Li2Fe3O5 in P1, element: Fe / DFT (r2SCAN) / range of ⁵⁷Fe Mössbauer isomer shifts across sites 0.36 mm/s / ⁵⁷Fe quadrupole splitting 1.31 mm/s